Q: What does PBE give for nitratine (NaNO3) [R-3c]?
A: The computed band gap is 3.03 eV.

Q: What does PET-MAD-S 1.6 (machine-learned potential) give for InGaN2 [P-4m2]?
A: The energy of formation is -0.34 eV/atom.

Task: estimate the PET-OMat-S (machine-learned potential) result for 2H-ZnS (+1.5% biaxial strain in the (0001) plane).
Answer: lowest optical phonon at the zone centre (negative if imaginary) 75.53 cm⁻¹

Q: What does MEAM (force field) give for cubic diamond (C) (remark: without LO-TO splitting)?
A: The top optical phonon is 740 cm-1.
Measurements on it find a highest zone-centre phonon of 1332 cm⁻¹ (diamond, single crystal, Raman).